DFT results

At the r²SCAN level, Nb3C3Sb (I4/mmm) shows a total magnetic moment per atom of 0.00 μB per atom. According to PBEsol, Ac1 Co1 Ni2 (R-3m, no. 166) has a total magnetic moment per atom of 0.42 μB per atom. According to r²SCAN, Ca1 Ge1 Mn2 N4 (I-42m, no. 121) (remark: the magnetic order is undecided) has a total magnetic moment per atom of 0.00 μB per atom. At the r²SCAN level, Ni1 W3 (Ibam, no. 72) shows a total magnetic moment per atom of 0.00 μB per atom. At the HSE06+D3 level, C16H2O6N16Se18S2 (P-1, no. 2) shows a total magnetic moment per atom of 0.00 μB per atom. According to r2SCAN+rVV10, Bi2 O5 S1 (I4_1/a, no. 88) has a total magnetic moment per atom of 0.00 μB per atom. At the r²SCAN level, Be2 O4 Si1 (I-42d, no. 122) shows a total magnetic moment per atom of 0.00 μB per atom. According to r2SCAN+rVV10, MgGa2SiAs4 (I-42m) has a total magnetic moment per atom of 0.00 μB per atom.